HSE06 gives the point defect B_N in BN in F-43m (charge +3, spin 1/2, about C1 symmetry, nucleus: B with 3 N at 1.52 to 1.57 Å and 1 B at 1.74 Å, 1.74 Å from the atom with the most spin) (remark: this charge is never the stable one; in a test radical the isotropic part was over 25% off the all-electron value) an isotropic ¹¹B hyperfine coupling constant of 44.9 MHz and a b(¹¹B) (A∥ = a + 2b) of 18.0 MHz.